First-principles data

Task: estimate the ωB97M-V//ωB97X-D3(BJ) result for gaseous RuCpEt(CO)2 (name: dicarbonyl(cyclopentadienyl)(ethyl)ruthenium) (remark: not checked against measurements).
Answer: vertical ionization energy 8.13 eV, adiabatic ionization energy 7.60 eV, adiabatic electron affinity 0.09 eV and anion vertical detachment energy 0.96 eV

Task: estimate the r2SCAN-D4//ωB97X-D3(BJ) result for gaseous CF3CH2CF3 (name: 1,1,1,3,3,3-hexafluoropropane) (remark: this method's mean absolute error is over its lab check's limit).
Answer: vertical ionization energy 12.89 eV

Q: What does ωB97M-V//ωB97X-D3(BJ) give for gaseous Si(OEt)4 (name: tetraethoxysilane (TEOS)) (remark: not checked against measurements)?
A: The vertical ionization energy is 10.04 eV and the adiabatic ionization energy is 9.30 eV.

Q: What does ωB97M-V//ωB97X-D3(BJ) give for gaseous TaCl(NMe2) (name: chloro(dimethylamido)tantalum) (remark: not checked against measurements; a ground state's spin is unsure; spin-contaminated)?
A: The vertical ionization energy is 6.89 eV, the adiabatic ionization energy is 6.73 eV, the vertical electron affinity is 0.55 eV and the adiabatic electron affinity is 0.71 eV.

Task: estimate the PBE0-D3(BJ)//ωB97X-D3(BJ) result for gaseous SiH2(SiMe3) (name: dihydrido(trimethylsilyl)silicon) (remark: not checked against measurements).
Answer: vertical ionization energy 7.76 eV, vertical electron affinity 0.85 eV, adiabatic electron affinity 1.46 eV and anion vertical detachment energy 2.08 eV

Task: estimate the PBE0-D3(BJ)//ωB97X-D3(BJ) result for gaseous Ir(acac)(chd) (name: (acetylacetonato)(1,3-cyclohexadiene)iridium) (remark: not checked against measurements).
Answer: vertical ionization energy 6.97 eV, adiabatic ionization energy 6.80 eV, adiabatic electron affinity 0.20 eV and anion vertical detachment energy 0.42 eV

Task: estimate the B2GP-PLYP-D3(BJ)//ωB97X-D3(BJ) result for gaseous CH2Br2 (name: dibromomethane).
Answer: vertical ionization energy 10.32 eV

Task: estimate the PBE0-D3(BJ)//ωB97X-D3(BJ) result for gaseous PhEt (name: ethylbenzene).
Answer: vertical ionization energy 8.73 eV and adiabatic ionization energy 8.50 eV

Task: estimate the B2GP-PLYP-D3(BJ)//ωB97X-D3(BJ) result for gaseous Fe(CO)4(PH3) (name: tetracarbonyl(phosphine)iron) (remark: not checked against measurements; the double hybrid and the other functionals disagree).
Answer: vertical ionization energy 9.31 eV and adiabatic ionization energy 8.80 eV

Task: estimate the CCSD(T)//ωB97X-D3(BJ) result for gaseous BCl3(NH3) (name: amminetrichloroboron) (remark: not checked against measurements).
Answer: vertical ionization energy 10.66 eV and adiabatic ionization energy 10.15 eV

Q: What does B2GP-PLYP-D3(BJ)//ωB97X-D3(BJ) give for gaseous SiH3(NSi2H6) (name: trisilylamine (TSA)) (remark: not checked against measurements)?
A: The vertical ionization energy is 9.75 eV and the adiabatic ionization energy is 9.14 eV.

Task: estimate the r2SCAN-D4//ωB97X-D3(BJ) result for gaseous AsMe (name: methylarsenic) (remark: not checked against measurements).
Answer: vertical ionization energy 8.81 eV, vertical electron affinity 0.62 eV, adiabatic electron affinity 0.69 eV and anion vertical detachment energy 0.69 eV

Q: What does PBE0-D3(BJ)//ωB97X-D3(BJ) give for gaseous AlH2(AsH3) (name: (arsine)dihydridoaluminium) (remark: not checked against measurements)?
A: The vertical ionization energy is 6.80 eV, the adiabatic ionization energy is 6.05 eV, the vertical electron affinity is 0.46 eV, the adiabatic electron affinity is 0.91 eV and the anion vertical detachment energy is 1.19 eV.

Q: What does PBE0-D3(BJ)//ωB97X-D3(BJ) give for gaseous WO2Cl2 (name: dichlorodioxotungsten) (remark: not checked against measurements)?
A: The vertical ionization energy is 11.57 eV, the adiabatic ionization energy is 11.31 eV, the vertical electron affinity is 1.56 eV, the adiabatic electron affinity is 2.14 eV and the anion vertical detachment energy is 2.86 eV.

Task: estimate the r2SCAN-D4//ωB97X-D3(BJ) result for gaseous FeCp(CO)2 (name: dicarbonyl(cyclopentadienyl)iron) (remark: not checked against measurements).
Answer: vertical ionization energy 7.64 eV

Task: estimate the PBE0-D3(BJ)//ωB97X-D3(BJ) result for gaseous SiF(NH2)2 (name: diamidofluorosilicon) (remark: not checked against measurements).
Answer: vertical ionization energy 8.05 eV, adiabatic ionization energy 6.42 eV, vertical electron affinity 0.40 eV, adiabatic electron affinity 0.99 eV and anion vertical detachment energy 2.02 eV

Task: estimate the B2GP-PLYP-D3(BJ)//ωB97X-D3(BJ) result for gaseous TiCl2(NEtMe) (name: dichloro(ethylmethylamido)titanium) (remark: not checked against measurements).
Answer: vertical ionization energy 7.37 eV, adiabatic ionization energy (the cation is rearranged) 7.09 eV, vertical electron affinity 0.66 eV, adiabatic electron affinity 1.11 eV and anion vertical detachment energy 1.61 eV

Q: What does PBE0-D3(BJ)//ωB97X-D3(BJ) give for gaseous BCl2(NMe3) (name: dichloro(trimethylamine)boron) (remark: not checked against measurements)?
A: The vertical ionization energy is 6.41 eV, the adiabatic ionization energy is 5.24 eV, the adiabatic electron affinity (the anion is in loosely held pieces) is -0.06 eV and the anion vertical detachment energy (the anion is in loosely held pieces) is 2.16 eV.

Q: What does PBE0-D3(BJ)//ωB97X-D3(BJ) give for gaseous TiI (name: titanium monoiodide)?
A: The vertical ionization energy is 6.98 eV.

Q: What does B2GP-PLYP-D3(BJ)//ωB97X-D3(BJ) give for gaseous AlBrI (name: bromoiodoaluminium) (remark: not checked against measurements)?
A: The vertical ionization energy is 8.15 eV, the vertical electron affinity is 1.86 eV, the adiabatic electron affinity is 2.48 eV and the anion vertical detachment energy is 2.92 eV.

Q: What does PBE0-D3(BJ)//ωB97X-D3(BJ) give for gaseous WOF4(OMe2) (name: (dimethyl ether)tetrafluorooxotungsten) (remark: not checked against measurements)?
A: The vertical ionization energy is 11.29 eV, the adiabatic ionization energy (the cation is in loosely held pieces) is 10.14 eV, the vertical electron affinity is 1.17 eV, the adiabatic electron affinity is 1.72 eV and the anion vertical detachment energy is 2.42 eV.

Q: What does r2SCAN-D4//ωB97X-D3(BJ) give for gaseous Ru(C6H6)(C4H6) (name: (benzene)(butadiene)ruthenium) (remark: not checked against measurements)?
A: The vertical ionization energy is 6.86 eV and the adiabatic ionization energy is 6.34 eV.

Task: estimate the r2SCAN-D4//ωB97X-D3(BJ) result for gaseous HfCl4(CO) (name: carbonyltetrachlorohafnium) (remark: not checked against measurements).
Answer: vertical ionization energy 10.83 eV, adiabatic ionization energy 10.39 eV, vertical electron affinity 1.06 eV, adiabatic electron affinity 2.10 eV and anion vertical detachment energy 2.91 eV

Q: What does PBE0-D3(BJ)//ωB97X-D3(BJ) give for gaseous ZrF(OH)3 (name: fluorotrihydroxozirconium) (remark: not checked against measurements)?
A: The vertical ionization energy is 11.01 eV and the adiabatic ionization energy is 10.55 eV.

Task: estimate the ωB97M-V//ωB97X-D3(BJ) result for gaseous YH(vinyl)2 (name: hydridodivinylyttrium) (remark: not checked against measurements).
Answer: vertical ionization energy 9.00 eV, adiabatic ionization energy (the cation is rearranged) 5.57 eV, vertical electron affinity 0.14 eV, adiabatic electron affinity 0.38 eV and anion vertical detachment energy 0.58 eV

Q: What does CCSD(T)//ωB97X-D3(BJ) give for gaseous Ag(O2CH) (name: (formato)silver) (remark: not checked against measurements)?
A: The vertical ionization energy is 9.79 eV, the adiabatic ionization energy is 9.41 eV, the vertical electron affinity is 1.21 eV, the adiabatic electron affinity is 1.34 eV and the anion vertical detachment energy is 1.66 eV.

Q: What does r2SCAN-D4//ωB97X-D3(BJ) give for gaseous Mo(C2H4)(CO)2 (name: dicarbonyl(ethylene)molybdenum) (remark: not checked against measurements)?
A: The vertical ionization energy is 7.46 eV, the vertical electron affinity is 1.02 eV, the adiabatic electron affinity is 1.16 eV and the anion vertical detachment energy is 1.79 eV.

Q: What does PBE0-D3(BJ)//ωB97X-D3(BJ) give for gaseous Zn(NHMe)2 (name: bis(methylamido)zinc) (remark: not checked against measurements)?
A: The vertical ionization energy is 7.83 eV and the adiabatic ionization energy is 7.51 eV.

Task: estimate the r2SCAN-D4//ωB97X-D3(BJ) result for gaseous PCl (name: phosphorus monochloride) (remark: not checked against measurements).
Answer: vertical ionization energy 9.42 eV, adiabatic ionization energy 9.31 eV, vertical electron affinity 0.91 eV, adiabatic electron affinity 1.06 eV and anion vertical detachment energy 1.18 eV

Task: estimate the CCSD(T)//ωB97X-D3(BJ) result for gaseous tBuOH (name: tert-butanol).
Answer: vertical ionization energy 10.38 eV and adiabatic ionization energy 9.79 eV

Q: What does ωB97M-V//ωB97X-D3(BJ) give for gaseous Zn(NiPr2) (name: (diisopropylamido)zinc) (remark: not checked against measurements)?
A: The vertical ionization energy is 7.22 eV, the vertical electron affinity is 1.05 eV, the adiabatic electron affinity is 1.32 eV and the anion vertical detachment energy is 1.69 eV.

Task: estimate the ωB97M-V//ωB97X-D3(BJ) result for gaseous CuH(hfac) (name: (hexafluoroacetylacetonato)hydridocopper) (remark: not checked against measurements).
Answer: vertical ionization energy 10.05 eV and adiabatic ionization energy (the cation is rearranged) 7.16 eV